{"formula": "zinc-blende InP", "case": "C interstitial (C_i), charge q = 0, 2S = 2", "xc": "DFT-r2SCAN", "remark": "rough, as an atom is too loosely held to be harmonic", "stretching force constant between C and P (the nearest P) [eV/Å²]": 25.0, "stretching force constant between C and In (the nearest In) [eV/Å²]": 8.6, "stretching force constant between C and In (the 2nd nearest In) [eV/Å²]": 7.8}